DFT results

Q: What does optB88-vdW//r²SCAN+rVV10 give for the reaction Ru(PhEt)(Et-chd) → Ru(PhEt)* + Et-chd* (Ru(PhEt)(Et-chd) = (1-ethyl-1,4-cyclohexadiene)(ethylbenzene)ruthenium) at a full inhibitor layer of butanal (bound by butanal → C4H7O* + ½ H2; 3.8 per nm²), less one molecule per cell, on clean (0001) surface of ruthenium (1.57 nm² cell) (remark: not checked against measurements; a spectator ligand has slipped on or left its metal; the inhibitors move aside, over an unknown barrier)?
A: The ΔE_rxn (separated reactants → adsorbed products) is -1.67 eV.

Task: estimate the r²SCAN+rVV10 result for the reaction Si-O + NH3 → Si-NH2 + H-O of one molecule with one Si-O bond in amorphous Si2N2O (at one 1.61 Å bond picked as typical, with the attacked Si bonded to 1 O and 3 N, and the leaving O to 2 Si at an angle of 163° to the bond) (remark: this method missed its lab check on reaction energies; a learned potential made the glass; other bonds change too).
Answer: ΔE_r with respect to the isolated gas molecule and the empty glass host (exothermic if < 0) 1.03 eV

Q: What does r²SCAN+rVV10 give for the reaction SiH2* → SiH* + H* (decomposition of an adsorbed fragment; the group's H moves to a surface Si atom that is bonded to its site) bridging neighbouring atoms of two dimers in one row (Si and Si) on otherwise clean Si(001)-2×1 (2.36 nm² cell) (remark: not checked against measurements; the reference surface relaxed to a lower form)?
A: The ΔE_rxn is 0.11 eV and the E_rxn to the product, at the best site located is -0.42 eV.

Q: What does r²SCAN+rVV10//rev-vdW-DF2 give for CH3CHCH3(a) → CH3CHCH2(a) + H(a) on the Si-terminated (111) face of TiSi2, Strukturbericht C54 (remark: not checked against measurements)?
A: The reaction energy E_rxn, non-interacting separate adsorbates is 0.42 eV.

Task: estimate the rev-vdW-DF2 result for the surface reaction Al(C2H5)2F_ads → Al(C2H5)F_ads + C2H5_ads at the Al/Rh-terminated (110) surface of RhAl (remark: this method puts whole depositions too far uphill).
Answer: reaction energy E_rxn, non-interacting separate adsorbates -0.10 eV

Task: estimate the RPBE//rev-vdW-DF2 result for the reaction AlH2(dmap)* → AlH2* + dmap* on Cu(111) (dmap: 1-dimethylamino-2-propoxide) (remark: this method puts whole depositions too far uphill).
Answer: reaction energy E_rxn, non-interacting separate adsorbates 1.97 eV

Task: estimate the rev-vdW-DF2//r²SCAN+rVV10 result for the reaction N-H* + BuCHCH2 → N-(BuCHCH2·H)* (BuCHCH2 = 1-hexene) on a-Si3N4 with 4.3 NH2/nm² and 4.3 NH/nm² (1.16 nm² cell) (remark: not checked against measurements; its edge-sharing tetrahedra may be unusually reactive; one patch of a glass that a learned potential made; the slab has a lower form).
Answer: ΔE_rxn (separated reactants → adsorbed products) -0.96 eV

Q: What does rev-vdW-DF2//r²SCAN+rVV10 give for the reaction OctPO3H2 → C8H18O3P* + H* (by O-H scission; OctPO3H2 = octylphosphonic acid) on clean (110) surface of molybdenum (1.54 nm² cell) (remark: not checked against measurements)?
A: The annealed-surface reaction energy, separated reactants to adsorbed products is -3.74 eV.

Task: estimate the HSE06-D3(BJ)//r²SCAN+rVV10 result for the etch step (*O)3Si(OH) + HF(g) + H2O(g) → (*O)3SiF + H2O(g) + H2O(g) (HF replacing OH, with H2O as the proton's relay) on amorphous SiO2 with 1.4 free OH per nm² (at the Si that starts bonded to O at 1.62, O at 1.64, O at 1.64 and O at 1.66 Å, whose 1.62 Å bond breaks, 1.45 nm² cell) (remark: not checked against measurements; one patch of a glass that a learned potential made; one site of one small amorphous model; other bonds change too; the surface is metastable, as it has a lower form).
Answer: overall reaction energy (isolated reactants to isolated products) -0.38 eV, adsorbed product complex energy with respect to the isolated reactants -1.09 eV and product desorption energy (total for both gas molecules) 0.71 eV

Q: What does rev-vdW-DF2 give for surface decomposition of AlBrCl* to AlCl* + Br* on the Al termination of Al3Ti(110) (remark: this method puts whole depositions too far uphill)?
A: The reaction energy E_rxn, non-interacting separate adsorbates is 0.31 eV.

Task: estimate the rev-vdW-DF2 result for the RhH* → Rh* + H* step on Si-terminated RhSi(011), a MnP-type structure indexed with b < a < c (remark: this method puts whole depositions too far uphill).
Answer: reaction energy E_rxn, non-interacting separate adsorbates 0.18 eV

Q: What does RPBE//rev-vdW-DF2 give for CH3C(O)O* + O* → CH2C(O)O* + OH* on Ni(111) (remark: not checked against measurements)?
A: The reaction energy E_rxn, non-interacting separate adsorbates is 1.33 eV.